Crystal; Space group; Theory; Remark; Theoretical band gap [eV]
Co3NiTe4O4; I4mm; HSE12s; doubtful: the cell isn't fully relaxed; 0.00